Calculations on CrF2 [P21/c] with MS2 (remark: in its own antiferromagnetic order) yield a magnetic moment of 0.00 μB/atom.